{"formula": "Ge1 Sb2 Se1 Te3", "case": "2D sheet", "xc": "DFT (LDA)", "remark": "doubtful", "ionization potential [eV]": 5.27}
{"formula": "ordered ZrSe₁.₅S₁.₅", "sg": "Pm, #6", "case": "2D sheet, 1 monolayer", "xc": "DFT (LDA)", "remark": "doubtful", "ionization potential [eV]": 5.39}